DFT results

PBE gives the Y3Si5/Si junction with Lu-first stacking and a doping level of 3 × 10²⁰/cm³ a work of separation of 2.57 J/m².

PBE predicts that Cu Σ5(210) with O and Ti has a work of separation of 1.69 J/m², a segregation energy of -1.93 eV per solute, a segregation energy of the least bound solute of -2.62 eV and a boundary expansion of 1.07 Å.

PBEsol rigid separation predicts that TiC/HfO2 (2.5 nm)/SiO2 (0.7 nm) gate stack with 3 vacancies in the oxygen plane, 4 vacancies in the contact plane and 3 N plus 1 O in the second plane has a work of separation of 10.9 J/m².

PBE predicts that the TaC/HfO2(2.5 nm)/SiO2(0.5 nm) MOS structure whose oxygen and contact planes respectively contain 3 N and 4 Nb has a work of separation of 6.45 J/m².

PBEsol gives scandium-first Zr3Si5 on silicon doped at 3 × 10²⁰ per cm³ (1/3 gallium in atomic layer 1) a work of separation of 2.80 J/m².

PBEsol gives La on 2-plane AlP on GaAs(110) a work of separation of 2.14 J/m².

PBE predicts that the type-B NiSi2/Si interface (Pt first, 1/3 Al in plane 1, doping 3 × 10²⁰ cm⁻³) has a work of separation of 1.93 J/m².

PBE predicts that TiN on 1.8 nm HfO2 and 0.5 nm SiO2, cap plane with 1 Y, oxygen plane with 3 N, contact plane with 4 W has a work of separation of 6.72 J/m².

PBEsol predicts that Al on Si(110) has a work of separation of 2.37 J/m² and a pinning slope S of 0.10.

PBE gives MoC/HfO2 (2.2 nm)/SiO2 (1 nm) with 2 Y in the cap plane and 4 Hf in the contact plane a work of separation of 5.56 J/m².

PBEsol predicts that B-type CoSi2/Si (1/3 Sb in plane 2, doping 3 × 10²⁰ cm⁻³) has a work of separation of 2.85 J/m² and a Fermi level's depth in the slab's own bands of 0.00 eV.

PBEsol predicts that La3Si5 on silicon doped at 3 × 10²⁰ cm⁻³ with tin occupying 3/3 of the sites in plane 1 has a work of separation of 2.71 J/m² and a Fermi level's depth in the slab's own bands of 0.00 eV.

VASP (PBEsol) predicts that a Σ5(310) W bicrystal with B at the boundary has a work of separation of 6.38 J/m², an embrittling potency of -0.967 eV per solute, a segregation energy of the least bound solute of -4.62 eV and a boundary expansion of 0.401 Å.

Our DFT code (PBE) gives Cu Σ5(310) with Y a work of separation of 2.87 J/m², a segregation energy of -2.04 eV per solute, a segregation energy of the least bound solute of -2.04 eV and a boundary expansion of 1.37 Å.

Our DFT code (PBE) gives a Σ5(310) Mo bicrystal with B at the boundary a work of separation of 4.94 J/m², a segregation energy of -3.38 eV per solute, an embrittling potency of -0.717 eV per solute and a segregation energy of the least bound solute of -3.38 eV.

PBEsol gives the Ag–InP(110) junction with 3 ML of MgS inserted at the interface a work of separation of 1.15 J/m².

PBEsol rigid separation predicts that WC on 1.8 nm HfO2 and 0.7 nm SiO2, cap plane with 1 Sc, oxygen plane with 3 N has a work of separation of 7.66 J/m².

PBEsol rigid separation predicts that the HfN-gated stack (high-k: 2.1 nm HfO2, IL: 0.5 nm SiO2) incorporating 2 C and 1 N (O plane) along with 3 C and 1 empty site(s) (second plane) has a work of separation of 8.74 J/m².

Our DFT code (PBE) gives Cu Σ5(210) with C and Nb a work of separation of 2.69 J/m², a segregation energy of -1.55 eV per solute and a boundary expansion of 1.02 Å.

PBE predicts that Ru Σ7(21-30) with Pd has a work of separation of 4.52 J/m², an embrittling potency of 0.717 eV per solute, a segregation energy of the least bound solute of -0.718 eV and a boundary expansion of 0.802 Å.

Our DFT code (PBE) predicts that Ta Σ5(310) with two B has a work of separation of 5.01 J/m², a segregation energy of -2.79 eV per solute and an embrittling potency of -1.78 eV per solute.

Our DFT code (PBE) gives Cu Σ5(210) with O a work of separation of 1.94 J/m², a segregation energy of -1.51 eV per solute and a segregation energy of the least bound solute of -1.51 eV.

Our DFT code (PBEsol) gives Ir on BO2-ended BaZrO3 at −2% strain a work of separation of 2.71 J/m².

Our DFT code (PBE) predicts that Ir Σ5(310) with B and Zr has a work of separation of 4.71 J/m², a segregation energy of -1.52 eV per solute and an embrittling potency of -0.141 eV per solute.